First-principles data

Mg3Y3PtSi2 [P31m] / LDA / electronic DOS in a window of about ±0.4 eV centered on the Fermi energy: 0.405 states/eV per atom